formula	case	method	remark	solution energy (taking up HF and NH3 and giving off H2O) [eV per N]	change on doping in the vacuum-level step (face near the dopants minus far face) [eV]
vacuum-separated HfO<sub>2</sub> (101) slab containing 6 cation planes and constructed from the tetragonal structure (space group P42/nmc)	indexed on a 3.6 × 3.6 × 5.2 Å cell, bare, doped with 1 N for O and 1 F for O per 45 Å² cell, dopants in the second cation layer	r2SCAN+rVV10	not checked against measurements; includes the doped film's leaving its phase	0.948	-2.39